Computed values

[LDA] Bi2Te3 [R-3m], sheet, 1 layer: ionization energy = 5.59 eV; vs observed: Bi2Te3 (R-3m): ionisation energy 5.3 eV (photoemission threshold)
[GGA-PBE] (11-20) trigonal ordered CdS0.5Se0.5 surface [P3m1, No. 156], slab thickness = 4.3 Å: ionization energy = 6.01 eV